Computed values

formula, case, functional, remark, result
gas-phase dissociation i-C3F7OCH3⁺ → (CF3)2CFOCH2⁺ + H, parent molecule: heptafluoroisopropyl methyl ether, ωB97M-V//ωB97X-D3(BJ), not checked against measurements, dissociation energy at 0 K 1.28 eV
gas-phase reaction MoO2Br2 + SiF(OSiH3)3 → MoO(OSi(OSiH3)3)Br2F, second reactant: a molecular model of a fluoride; surface modeled: silica, transition-state theory with Eckart tunneling on PBE0-D3(BJ)//ωB97X-D3(BJ), "not checked against measurements; part of the path wasn't followed, so the barrier may be higher", "log10 of the rate constant in cm³ molecule⁻¹ s⁻¹ (100 °C, high-pressure limit) -28.7; log10 of the rate constant in cm³ molecule⁻¹ s⁻¹ (200 °C, high-pressure limit) -26.2; log10 of the rate constant in cm³ molecule⁻¹ s⁻¹ (300 °C, high-pressure limit) -24.5; log10 of the rate constant in cm³ molecule⁻¹ s⁻¹ (400 °C, high-pressure limit) -23.3"